| Compound | Case | Theory | Remark | Initial-state ΔBE(Ga 1s) vs. the Ga mean in the defect-free film [eV] | Initial-state Ga 1s core-level binding energy shift relative to the same atom in the defect-free structure [eV] |
|---|---|---|---|---|---|
| non-crystalline InGaZnO$_{4}$ | Ga atom (bonded to 6 O; 3.99 Å from the defect) at an O vacancy (charge 0; the missing O was bonded to 1 In, 1 Ga and 1 Zn; nearest metals In at 1.4 Å, Ga at 1.6 Å, Zn at 2.3 Å, Zn at 2.8 Å and Zn at 3.0 Å) | r2SCAN | not checked against measurements; a learned potential made the glass; with the core hole its sign may differ | -0.08 | 0.00 |